Crystal; Symmetry; System; Theory; Remark; Result; expt.
TiPt2Se4Te2; Cm, No. 8; -; BEEF-vdW; -; density of states within about 0.2 eV of the Fermi level 0.292 states/eV per atom; -
Al3NiRh; P3m1, No. 156; -; rSCAN; -; density of states within about 0.2 eV of the Fermi level 0.377 states/eV per atom; -
Mo3Pd2; I4/mmm; -; rMS-RPBEl; -; density of states within about 0.2 eV of the Fermi level 0.887 states/eV per atom; -
W2GaC; R3m; on the lattice of Nb2GaC; PBEsol; -; "density of states within about 0.2 eV of the Fermi level 0.651 states/eV per atom; mean Fermi velocity 4.732 10⁵ m/s; shear modulus (Hill average) 76.59 GPa; Young's modulus (Hill average) 194.3 GPa; elastic constant C11 241.3 GPa; elastic constant C12 74.44 GPa"; -
Mn3Ge; Pm-3n, No. 223; on the lattice of Mo3Ge; rev-vdW-DF2; -; "density of states within about 0.2 eV of the Fermi level 1.229 states/eV per atom; spin polarisation near the Fermi level -30.45 %; largest spin moment on one atom 3.181 μB"; unstrained Mn3Ge (hexagonal, P63/mmc): ordered moment = 2 μB (for Mn, neutron diffraction)
Ti2CoPd2Si4; P-3m1, No. 164; +0.8% uniaxial strain along [11-20]; PBEsol; -; "density of states within about 0.2 eV of the Fermi level 0.596 states/eV per atom; energy relative to the unstrained cell 0.341 meV/atom; uniaxial stress, positive in tension 1.131 GPa"; -
CuNiO2; I4122, No. 98; +1% biaxial strain in the (100) plane; r²SCAN; -; "density of states within about 0.2 eV of the Fermi level 0.640 states/eV per atom; energy relative to the unstrained cell 1.376 meV/atom; mean in-plane stress, positive in tension 2.166 GPa"; -
Mo4CrMn3; P4/mmm, No. 123; on the lattice of V4CrMn3; PBEsol; -; density of states within about 0.2 eV of the Fermi level 1.097 states/eV per atom; -
AlB2-type TiB2; -; +3.6% uniaxial strain along [11-20]; HSE06; -; "density of states within about 0.2 eV of the Fermi level 0.096 states/eV per atom; energy relative to the unstrained cell 22.00 meV/atom; uniaxial stress, positive in tension 22.76 GPa"; -
Ti2SiGe; Pmmm, No. 47; +3% shear strain between [001] and [100]; r²SCAN; -; "density of states within about 0.2 eV of the Fermi level 0.529 states/eV per atom; mean Fermi velocity 3.834 10⁵ m/s; energy relative to the unstrained cell 2.582 meV/atom; shear stress 1.752 GPa"; -
CaCu3PdZn2; Fmm2, No. 42; +1.6% biaxial strain in the (001) plane, other dimensions held; PBEsol; doubtful; density of states within about 0.2 eV of the Fermi level 0.362 states/eV per atom; -
Lu3C2; P-3m1, No. 164; on the lattice of Sc3C2; r²SCAN+SOC; -; density of states within about 0.2 eV of the Fermi level 0.620 states/eV per atom; -